LAK on r2SCAN geometries run on amorphous In-Ga-Zn-O (In:Ga:Zn = 1:1:4), O atom (bonded to 1 In, 1 Ga and 1 Zn; 3.18 Å from the defect) at an O vacancy (charge 0; the missing O was bonded to 4 Zn; nearest metals Zn at 1.6 Å, Zn at 1.7 Å, Zn at 1.8 Å, Zn at 1.8 Å and Ga at 3.5 Å) (remark: such values missed their lab check; a learned potential made the glass) finished: nuclear quadrupole coupling constant C_Q of ¹⁷O = 5.48 MHz
DFT-r2SCAN run on zirconium (No. 194), cleavage fracture on (112̄0) planes (remark: this method missed its lab check; r2SCAN probably overstates the clean faces' magnetism; leaves out plastic flow and lattice trapping) finished: mode I critical stress intensity factor from the Griffith criterion, minimized over crack-front directions = 0.64 MPa m^0.5, Griffith fracture toughness K_Ic (max. over crack front orientations) = 0.67 MPa m^0.5
RPBE//r2SCAN+rVV10 run on α-quartz SiO₂(0001) after exchange of 4.9 O/nm² for Cl at a Cl:O ratio of 2:1, starting from the bare siloxane termination, reaction O(surface) + Cl2(g) → 2 Cl(surface) + 1/2 O2(g), 1.44 nm² cell (remark: not checked against measurements; a rebuilt layer, which a real surface needn't reach) finished: cumulative average reaction energy up to this coverage, starting from zero = 0.43 eV
DFT-HSE06 run on HfO₂/GaN(0001) interface with a nearby nitrogen vacancy, 1.5 Å into the GaN from interface 1, the Ga face, (0001), of GaN against HfO2, at a site bonded to 4 Ga (remark: one site in one model; the defect moves or rebonds away from this site; includes a wider rearrangement of the stack; not converged with the cell's size; this method missed its lab check) finished: (+3/+1) charge transition level above the VBM of GaN = 1.68 eV, trap depth below the GaN conduction band edge, +3/+1 transition = 1.53 eV, thermodynamic transition level ε(+3/+1) relative to the valence band maximum of amorphous HfO₂ = 2.74 eV, depth of the (+3/+1) defect level below the conduction band edge of amorphous HfO₂ = 2.81 eV